DFT results

- a free-standing (111) film of 5 cation layers cut from non-polar orthorhombic (Pbcn) Hf0.5Zr0.5O2, indexed on a 4.9 × 5.7 × 5.2 Å cell, Hf and Zr in alternate planes, with 1 HF taken up on each face per 48 Å² cell: LDA on r²SCAN+rVV10 geometries (remark: not checked against measurements; the bare film is only metastable; it may have no barrier to the lower form; only metastable) energy of adsorption on the initially bare film, per HF (negative when energetically favoured) -2.663 eV
- antipolar o-ZrO<sub>2</sub> (001) film (Pbca, freestanding, 6 cation layers thick), indexing cell 10.1 Å × 5.3 Å × 5.1 Å, HF uptake of 2 per 53 Å² per side: PBEsol on r²SCAN+rVV10 geometries (remark: not checked against measurements; the bare film is only metastable) energy of adsorption on the initially bare film, per HF (negative when energetically favoured) -2.552 eV
- free-standing (010) slab of polar orthorhombic (Pca21) HfO<sub>2</sub> with 6 cation layers, c-axis polarization, substitution of 2 F for one O on both sides of the slab (2 per side, cell area 26 Å²): one-shot HSE06 on r²SCAN+rVV10 orbitals and geometries (remark: not checked against measurements; the bare film is only metastable; it may have no barrier to the lower form; only metastable) substitution energy per O replaced with 2 F, relative to the clean slab, with HF as reactant and H<sub>2</sub>O as by-product (negative if exothermic) -2.434 eV, ionisation energy change ΔIE from the bare film (bulk band-edge reference, two-face average) -0.17 eV